Computed values

In3Ga2AlN6 in P3m1 was studied in PET-OMat-S (machine-learned potential), where its formation enthalpy equals -0.31 eV per atom. trigonal MgCdSSe in P3m1, #156 was studied in WC (remark: doubtful: it includes the strain energy of another functional's geometry), where its formation enthalpy equals -0.95 eV per atom. Within optB88-vdW, trigonal VPBr in P3m1, #156 (remark: doubtful: it includes the strain energy of another functional's geometry) is found to have a formation enthalpy of -0.57 eV per atom. trigonal cesium strontium lead chloride Cs3Sr2PbCl9 in P-3m1, #164 was studied in PET-OMAD-S (machine-learned potential), where its formation enthalpy equals -2.06 eV per atom. Within PBE, Mg4SiGe in R-3m (remark: doubtful: it includes the strain energy of another functional's geometry) is found to have a formation enthalpy of -0.20 eV per atom. Within LDA, monoclinic ZrCl4 (zirconium tetrachloride) in P2/c, #13 is found to have a formation enthalpy of -2.12 eV per atom. As measured, it has a formation enthalpy of -980.52 kJ/mol (polycrystal, 298.15 K, chlorination calorimetry). A nanosheet of Al3In3Se4S2 was studied in PBEsol+D3(BJ) (remark: doubtful: it includes the strain energy of another functional's geometry), where its formation enthalpy equals -0.51 eV per atom. Within PET-OMat-S (machine-learned potential), rhombohedral K6NbSbSe8 in R3, #146 is found to have a formation enthalpy of -0.99 eV per atom.